Calculated properties

Na2MnSiO4 in Pc, neutral O vacancy (site 2 of 4), 32-atom cell by r2SCAN+rVV10 -> total magnetization of the cell 20 μ_B, max. atomic spin moment ms 4.175 μ_B